Computed values

r2SCAN + T-matrix and Boltzmann transport predicts that calcium on the zinc site in ZnInGaO4 (space group R3m) (ordered model, neutral, 1e20 defects/cm³, averaged over directions) (remark: this method missed its lab check; the real, disordered material conducts heat much less well) has a κ_L (300 K, boundary MFP 20 nm) of 5.38 W/(m K), a κ_L (300 K, boundary MFP 100 nm) of 9.39 W/(m K) and a κ_L (300 K, boundary MFP 1000 nm) of 15.7 W/(m K).
rev-vdW-DF2//r2SCAN+rVV10 gives CoCp(CO)2 adsorbed on chlorinated monoclinic HfO2(-111), with 2.3 terminal Cl and 6.9 bridging Cl per nm² (coverage 0.76 per nm², intact) (remark: not checked against measurements) a ΔE_ads (negative means binding) of -0.48 eV.
PBEsol predicts that the band of the rock of CH3 bonded to N (mixed with the antisymmetric deformation of CH3 bonded to N; the highest in wavenumber of 3 such; 2 modes per cell) at the reacting site before the step O-Hf(C5H5)(NMe2)2* → O-HfH(C5H5)(NMe2)* + MeN=CH2 (earlier: HfCp(NMe2)3 binds at O-H and loses NMe2 as HNMe2) on α-cristobalite SiO2(101) slab bearing 4.9 single silanols (≡Si-OH) per square nanometer of surface (1.6 nm² cell) (remark: not checked against measurements) has an IR band intensity per simulation cell (electric field along the surface normal) of 39 km/mol.
HSE06 at r2SCAN's lattice predicts that Cl on C's site next to interstitial H in 4H-SiC (space group P63mc) (4H polytype, charge +2, Cs symmetry, local vibrational mode: the 3rd highest of 3, a bend or wag of H across its bond to Si) (remark: the structure may be metastable in r2SCAN) has a harmonic frequency of 1288 1/cm.
RPBE//rev-vdW-DF2 gives the reaction CCHCH2CC* → CCHCHCC* + H* on Ru(0001) (remark: not checked against measurements) a reaction energy at infinite separation of the adsorbed species of -0.05 eV.
r2SCAN+rVV10//rev-vdW-DF2 predicts that the surface reaction HCl_ad → Cl_ad + H_ad on Mo(110) in the presence of 5.3 preadsorbed C per nm² (1.12 nm² cell) (remark: the same calculation in rev-vdW-DF2 missed its lab check on clean surfaces' barriers; the layer has a lower arrangement that the search missed; any barrier to entering the layer is left out; the saddle is mainly another motion than the bond's breaking) has a saddle-point energy with respect to the gaseous reactant of -0.39 eV.
CCSD(T)//ωB97X-D3(BJ) gives gaseous Rh(NH3) (name: amminerhodium) (remark: not checked against measurements; spin-contaminated; more diffuse functions might bind the anion more; the ion is at best metastable) an anion VDE of 0.39 eV.
HSE06 ΔSCF on r2SCAN+rVV10 geometries gives an S atom (bonded to 2 Si of the surface) of adsorbed atomic S on Si(100)-(2×1), with one H on each dimer atom (coverage 0.85 per nm²) (remark: its lab check passed, but had no case like this; a bond of the surface opens) a S 2p3/2 binding energy (referenced to the vacuum level of the adsorbate-free surface, calibrated to one measured line) of 166.53 eV.
HSE06 predicts that lithium on the gallium site in wurtzite GaN (space group P63mc) (net spin 2 μB at charge 0 and 1 μB at charge -1) (remark: the carrier changes its orbital on the way; from an extrapolated curve; such barriers missed their lab check, and real ones can be far lower) has a non-radiative electron-capture barrier by Marcus theory, starting from charge state 0 of 1.86 eV, a classical activation energy for hole capture at charge -1, from the CC diagram of 0.01 eV and a Marcus-theory energy barrier to hole capture, initial charge -1 of 0.00 eV.
CCSD(T)//ωB97X-D3(BJ) predicts that gaseous PHF (name: fluorohydridophosphorus) (remark: not checked against measurements) has an IE_v of 9.46 eV, an adiabatic IP of 9.33 eV, a vertical electron affinity (VEA) of 0.90 eV, an adiabatic electron affinity of 1.02 eV and an anion VDE of 1.13 eV.
transition-state theory on optB88-vdW//r2SCAN+rVV10 gives the reaction Ru(tmm)(CO)3 → Ru(tmm)(CO)2* + CO (Ru(tmm)(CO)3 = tricarbonyl(trimethylenemethane)ruthenium) at a full inhibitor layer of acetylacetone (enol) (bound by Hacac + OH* → C5H7O2* + H2O; 3.6 per nm²), less one molecule per cell, on amorphous Al2O3 with 7.2 OH per nm² (1.11 nm² cell, gas at 10 Pa) (remark: not checked against measurements; an unconfirmed saddle; one patch of a glass that a learned potential made; the slab has a lower form; with estimated vibrations) a log10(k/s⁻¹) from the adsorbed state at 250 °C of -6.4.